Computed values

| compound | system | theory | remark | result |
|---|---|---|---|---|
| gaseous VO(NH2) | name: amidooxovanadium | r2SCAN-D4//ωB97X-D3(BJ) | not checked against measurements | vertical ionization energy 7.69 eV; adiabatic ionization energy 7.17 eV; vertical electron affinity 1.25 eV; adiabatic electron affinity 1.36 eV; anion vertical detachment energy 1.38 eV |
| HF-induced Si–Si bond scission in the silicon model cluster Si(SiH3)2(OH)–SiH3 in the aqueous phase | no further explicit waters, etchant at 1 mol/L, direct path with no adduct | r2SCAN-D4/SMD//B3LYP-D4 | this method missed its lab check | Gibbs energy of the reactant complex relative to the separated reactants (25 °C) 1.9 kJ/mol; Gibbs energy of the transition state relative to the separated reactants (Si-F forms, Si-Si breaks and H transfer, 25 °C) 146.3 kJ/mol; Gibbs energy of the product complex relative to the separated reactants (25 °C) -99.0 kJ/mol |
| uncovered monoclinic ZrO2 (001) | etch step *Zr + *OH + HF(g) → *Zr-F + H2O(g) (HF turning OH into H2O; once the site has reacted with 1 HF), in-plane supercell area: 1.07 nm2 | rev-vdW-DF2//r2SCAN+rVV10 | not checked against measurements; a barrierless path may exist; a better way to the gas may need less; a lower path may exist; the surface is metastable, as it has a lower form | overall barrier (largest rise from any state to a later one, desorption included) 1.62 eV |
| one added water molecule (whole or as two hydroxyls) in amorphous Ga-Zn oxide (Ga:Zn = 2:1) | at a site beside a void where it rests at charge 0 as two hydroxyls, with O bonded to Ga at 1.87 Å, Zn at 2.06 Å, and O bonded to Ga at 1.88 Å, Zn at 2.05 Å, Fermi level at the conduction band minimum, against water vapour | HSE06 (relaxed in HSE06) | a learned potential made the glass; not checked against measurements, and a related check on crystals missed; without dispersion; one site in one model | formation energy (charge 0) -0.75 eV |
| single Nb atom on defective monolayer h-BN (free-standing, 4-atom vacancy: one B and its three first neighbours) | initial adsorption site, periodic layer of 68 atoms per supercell | r2SCAN+rVV10 | - | highest filled level relative to the vacuum (on the atom's side) -3.71 eV; lowest empty level relative to the vacuum (on the atom's side) -2.47 eV |
| amorphous InZnO_x (In/Zn = 1/1) | Zn atom (with a share of the trapped electrons; neighbours O at 1.95 and 1.96 Å; nearest metal Zn at 2.59 Å; 1.35 Å from the defect) at an O vacancy (charge 0; the missing O was bonded to 1 In and 3 Zn; nearest metals Zn at 1.4 Å, Zn at 1.8 Å, Zn at 1.9 Å, In at 2.3 Å and Zn at 3.0 Å) | LAK ΔSCF on r2SCAN geometries | not checked against measurements; a learned potential made the glass | core-level Zn 2p binding-energy shift (relative to its element's mean in the defect-free film) 0.30 eV |
| amorphous In-Ga-Zn oxide (In:Ga:Zn = 3:1:1) | In atom (bonded to 5 O; 3.85 Å from the defect) at an O vacancy (charge 0; the missing O was bonded to 1 In and 3 Zn; nearest metals In at 1.2 Å, Zn at 2.0 Å, Zn at 2.4 Å, Zn at 2.8 Å and Zn at 3.3 Å) | r2SCAN | not checked against measurements; a learned potential made the glass; with the core hole its sign may differ | initial-state In 1s binding-energy shift (relative to its element's mean in the defect-free film) -0.23 eV; initial-state In 1s binding-energy shift (relative to the same atom without the defect) -0.40 eV |
| P21/c monoclinic phase of Hf0.5Zr0.5O2 with La dopants on 12.5% of cation sites and Nb co-dopants on 12.5% | fully relaxed, single Hf12Zr12La4Nb4O64 SQS | r2SCAN+rVV10 | not checked against measurements; the monoclinic phase is strongly distorted | Hill bulk modulus 163 GPa; Hill shear modulus 65 GPa |